Calculated properties

[r²SCAN] NbFeNaO₄ (space group P4₃22): net magnetization = 0.0 μ_B/atom
[HSE] Al₂CoIr (space group P2₁): net magnetization = 0.5 μ_B/atom
[AM05] VNbTi₂S₈ (space group Pmmm), +1.5% shear strain between [010] and [100]: net magnetization = 0.0 μ_B/atom
[DFT-LDA] CoRh (space group P6̄m2), -1% biaxial strain in the (0001) plane: net magnetization = 0.9 μ_B/atom
[r²SCAN] NbTiO₄ (space group I4̄m2): net magnetization = 0.1 μ_B/atom
[GGA-PBEsol] HfMnLa₂O₆ (space group P4/mmm): net magnetization = 0.3 μ_B/atom
[rVV10] CuH₄VO₄ (space group P1̄): net magnetization = 0.2 μ_B/atom
[PBE+U] Ni₂FeCu₃O₆ (space group C2/m): net magnetization = 0.6 μ_B/atom
[GGA-PBEsol] Ba2CuTeO6 (space group I4/mmm): net magnetization = 0.1 μ_B/atom
[HSE] LiMnF3 (space group Pccn): net magnetization = 1.0 μ_B/atom
[GGA-PBE] Fe₂Sr₃O₆ (space group I4/mmm): net magnetization = 0.7 μ_B/atom
[r²SCAN] MnB₂O₄F (space group P3₂): net magnetization = 0.5 μ_B/atom
[AM05] Ni₂CoMn₂ (space group I4mm) (remark: doubtful): net magnetization = 0.4 μ_B/atom
[r²SCAN] FeCr₂BiO₆ (space group R3): net magnetization = 0.1 μ_B/atom
[optB86b-vdW] SnVSe₄, nanosheet, +0.75% biaxial strain in its plane: net magnetization = 0.1 μ_B/atom
[GGA-PBEsol] β-MnO2 (space group P42/mnm), -1.5% biaxial strain in the (001) plane: net magnetization = 0.0 μ_B/atom
[r²SCAN] L12 FePd₃: net magnetization = 1.1 μ_B/atom; vs experiment: saturation moment per atom = 1.06 μB (Cu3Au type, 300 K)
[DFT-LDA] CrSbS3, sheet: net magnetization = 0.6 μ_B/atom
[rev-vdW-DF2] ordered MnSe₀.₂₅Te₀.₇₅ (space group P4mm) (remark: not the ground state): net magnetization = 0.7 μ_B/atom
[DFT-LDA] PdPtFe₂ (space group Pmmm): net magnetization = 1.5 μ_B/atom
[GGA-PBE] Mn₂NbP₁₂ (space group C2/c): net magnetization = 0.0 μ_B/atom
[rSCAN] NbRuSr₂O₆ (space group I4/m), -1.5% biaxial strain in the (001) plane: net magnetization = 0.1 μ_B/atom
[GGA-PBEsol] Ni₃PtFe₄ (space group P4/mmm): net magnetization = 1.6 μ_B/atom
[GGA-PBE] Pt₄CoFe₃ (space group C2/m), +0.5% uniaxial strain along [001]: net magnetization = 1.5 μ_B/atom